First-principles data

[r²SCAN] CuHfO3 (P-1): D_calc = 8.64 g/cc, energy relative to the most stable decomposition products = 61 meV per atom, E_coh = 6.28 eV/atom